| Crystal | Space group | Case | Functional | Remark | Result |
|---|---|---|---|---|---|
| surface reaction SiH3Cl(ads) → SiH2Cl(ads) + H(ads) on Ni/Si-terminated NiSi(111) initially covered with CO at 8.6 per nm² | - | simulation cell of 1.16 nm² in the surface plane | RPBE//rev-vdW-DF2 | not checked against measurements; the surface itself rearranges; the layer rearranges into a higher form than its reference, and a lower one may exist | reaction energy relative to isolated adsorbed species, without coadsorbate interactions -0.22 eV |
| AlI3 adsorbed on Al/Sc-terminated Al3Sc(111) precovered with 16.4 Al per nm² | - | 1.16 nm² cell | rev-vdW-DF2 | this method missed its lab check on clean surfaces; the surface itself rearranges; the layer rearranges into a lower form than its reference; an adsorbed state may be short-lived | energy of adsorption (negative = exothermic) -2.36 eV; change in E_ads with respect to the pristine surface (positive = less strongly bound) 0.17 eV |
| CHOH on Cl-precovered Ir(111) (7.8 Cl/nm²) | - | simulation cell of 1.03 nm² in the surface plane | optB88-vdW//rev-vdW-DF2 | the same calculation in rev-vdW-DF2 missed its lab check on clean surfaces; the layer rearranges into a higher form than its reference, and a lower one may exist; the search may have missed a lower arrangement of the layer | formation energy E_f with respect to gaseous CH4, H2O and H2 1.06 eV; change in E_ads with respect to the pristine surface (positive = less strongly bound) 0.15 eV |
| Sn_6 on Si(100)-(2×1) fully terminated by H at one H per dimer atom | - | unreacted adsorbed state | r2SCAN+rVV10 | this method missed its lab check | relative energy of the upright or heaped isomer with respect to the flat-lying isomer -1.74 eV |
| 4H-SiC | P63mc | interstitial H, 4H polytype, charge +1 | r2SCAN + T-matrix | not checked against measurements; the defect's scattering is probably a little low; a charged defect's resonance can depend on the cell's size; rough, as an atom is too loosely held to be harmonic | f_res,min from the phonon scattering phase shifts, sharp or broad resonance 4.1 THz |
| single O vacancy in the near-interface region of an amorphous SiO2/(-201)-oriented β-Ga2O3 structure | - | 1.2 Å into the β-Ga2O3 from interface 2, at a site bonded to 3 Ga + 1 Si, Fermi level at the VBM of β-Ga2O3, against O2 molecules | DFT (r2SCAN) | one site in one model; not checked against measurements | E_form(q = +1) 4.04 eV; E_form(q = 0) 6.08 eV |
| CaF2 (calcium fluoride) | Fm-3m, cubic | point defect Na_Ca, total magnetization (μB): 1 for q = 0, 0 for q = -1 | hybrid DFT (HSE06) | - | acceptor ionization energy (0/1−) 1.21 eV; (0/1−) acceptor level below the conduction band 8.23 eV |
| α-cristobalite SiO2(101) with 4.9 single silanols per nm² | - | reaction O-Al(iBu)2* → O-AlH(iBu)* + Me2C=CH2 (β-hydride elimination; following O-H* + Al(iBu)3 → O-Al(iBu)2* + isobutane; the grafted Al is bonded to one O and one OH of the surface), 1.63 nm² cell | HSE06-D3(BJ)//r2SCAN+rVV10 | - | computed HOMO–LUMO gap of the thin slab before reaction (including surface states) 5.10 eV; position of the slab's highest filled level on the vacuum scale prior to the reaction step -6.52 eV; pre-reaction slab LUMO (vs. vacuum) -1.42 eV; computed band gap E_g of the thin slab with surface states at the transition-state geometry 4.90 eV; computed thin-slab band gap with surface states for the product surface after any gaseous product has desorbed 6.08 eV; highest occupied level of the slab relative to the vacuum level after the reaction and removal of any gaseous product -7.46 eV |